Si5CGe4 (#8), Al_Si defect (site 4 of 5), 1/20 substitution; HSEsol; density of states within about 0.4 eV of the Fermi energy: 0.088 states/eV per atom